formula	space group	case	method	remark	formation energy [eV]
scandium zirconium indium nitride ScZr2InN	No. 123	neutral Sc vacancy (VSc), pure-element reservoirs, 30-atom supercell	r2SCAN meta-GGA	-	1.7
Sc2GeSe4	No. 160	neutral Sc vacancy (VSc) (site 2 of 2), pure-element reservoirs, 28-atom supercell	rVV10	-	4.3
V-Cr compound V5Cr	No. 194	neutral vanadium vacancy (Vac_V) (12-fold site), 36-site supercell, μ_V at the V-rich limit	PET-MAD-S 1.6 (machine-learned potential)	-	2.3
In5Ga3Se7S	No. 1	neutral In self-interstitial (In_i), pure-element reservoirs, 32-atom supercell	PET-OMAD-S+D3(BJ) (machine-learned potential)	-	1.3
Sc9HfAl2	P4/mmm	neutral Sc vacancy (site 1 of 4), 24-atom cell, from the pure elements	r2SCAN-L	doubtful: it includes the strain energy of another functional's geometry	2.6
gallium aluminum nitride Ga5AlN6	No. 21	neutral N vacancy (VN) (next to 1 Al and 3 Ga), pure-element reservoirs, 24-atom supercell	vdW-DF3-opt2	-	4.0
zinc aluminum telluride Zn3Al2Te6	No. 146	neutral Zn self-interstitial (Zn_i), pure-element reservoirs, 33-atom supercell	DFT-LDA	doubtful: it includes the strain energy of another functional's geometry	0.9
titanium telluride Ti5Te8	No. 12	neutral C interstitial (C_i), 26-site supercell, μ_Te at the Te-rich limit	MACE-MPA-0 (machine-learned potential)	-	1.8
lead tin sulfide PbSnS2	No. 156	neutral H interstitial (H_i), pure-element reservoirs, 36-atom supercell	r2SCAN-L	doubtful: it includes the strain energy of another functional's geometry	1.1
monazite lanthanum orthophosphate	-	neutral O vacancy (VO) (site 3 of 4), pure-element reservoirs, 24-atom supercell	HSE06 hybrid DFT	doubtful: it includes the strain energy of another functional's geometry	5.0
Pt-Ni-Cu-Al compound Pt2NiCuAl2	No. 160	neutral H interstitial (H_i), pure-element reservoirs, 24-atom supercell	r2SCAN meta-GGA	-	0.1
Mg-Ta-Pd compound Mg2TaPd9	No. 123	neutral Pd vacancy (VPd) (site 3 of 4), pure-element reservoirs, 24-atom supercell	DFT (PBEsol)	-	1.7
La6PtSe3S2	No. 2	neutral Se vacancy (VSe) (site 2 of 2), pure-element reservoirs, 36-atom supercell	BEEF-vdW	doubtful: it includes the strain energy of another functional's geometry	4.6
Mg-Sc-Ir-Cu compound MgSc4Ir2Cu	No. 166	neutral Cu-on-Ir antisite (CuIr), pure-element reservoirs, 32-atom supercell	HSE06 hybrid DFT	doubtful: it includes the strain energy of another functional's geometry	2.2
HfSnSi2O8	No. 65	neutral Hf-on-Sn antisite (HfSn), pure-element reservoirs, 48-atom supercell	OFR2	doubtful: it includes the strain energy of another functional's geometry	-5.6
MgCuO2	Cmme	neutral Mg vacancy, 32-atom cell, from the pure elements	DFT-LDA	doubtful: it includes the strain energy of another functional's geometry	5.7